Within HSE06, a defect pair of a vanadium dopant on a Si site and H at an interstitial site in 4H-SiC (4H polytype, charge -1, spin 1/2, on the hexagonal site of Si, about Cs symmetry, nucleus: Si with 4 C at 1.85 to 1.89 Å, 3.09 Å from the atom with the most spin, mean of 2 alike) (remark: a mean over unlike nuclei or directions; the isotropic part lacks core polarization) is found to have a weakest principal silicon-29 hyperfine coupling of -14.7 MHz, an intermediate-magnitude principal value of the ²⁹Si hyperfine tensor of -15.3 MHz and a largest-magnitude principal component of A(²⁹Si) of -18.4 MHz.
The Te-O pair (Te_Si–O_i) in Si (charge +1, spin 1/2, about Cs symmetry, nucleus: Si with 3 Si at 2.32 to 2.35 Å and 1 Te at 2.68 Å, with the most spin, mean of 2 alike) was studied in HSE06 (remark: probably depends on the cell's size; the isotropic part lacks core polarization), where its weakest principal silicon-29 hyperfine coupling equals -14.6 MHz, its intermediate-magnitude principal value of the ²⁹Si hyperfine tensor equals -14.7 MHz and its largest-magnitude principal component of A(²⁹Si) equals -54.8 MHz.
Within HSE06, Cd on Si's site in beta-Si3N4 (P63/m) (charge -1, spin 1/2, about Cs symmetry, nucleus: Si with 4 N at 1.73 to 1.74 Å, 3.3 Å from the atom with the most spin, mean of 2 alike) (remark: the isotropic part lacks core polarization) is found to have a weakest principal silicon-29 hyperfine coupling of 1.66 MHz, an intermediate-magnitude principal value of the ²⁹Si hyperfine tensor of 3.02 MHz and a largest-magnitude principal component of A(²⁹Si) of 3.11 MHz.
A Fe dopant on a Si site in zinc-blende SiGe (an ordered alloy, charge 0, spin 2, about C3v symmetry, nucleus: Si with 4 Ge at 2.39 to 2.40 Å, 7.86 Å from the atom with the most spin, mean of 6 alike) was studied in HSE06 (remark: the isotropic part lacks core polarization), where its weakest principal silicon-29 hyperfine coupling equals -0.90 MHz, its intermediate-magnitude principal value of the ²⁹Si hyperfine tensor equals -0.93 MHz and its largest-magnitude principal component of A(²⁹Si) equals -1.78 MHz.